Simulation summary

According to r2SCAN on r2SCAN+rVV10 geometries, a free-standing rutile (P42/mnm) TiO$_{2}$(001) slab with 10 cation layers (2×2 cell, with 4 HF taken up on each face per 84 Å² cell) (remark: not checked against measurements; these methods wrongly put other TiO2 phases below rutile) has an energy relative to the bulk rutile (P42/mnm) phase and free HF at 0 K of -9.1 meV per cation.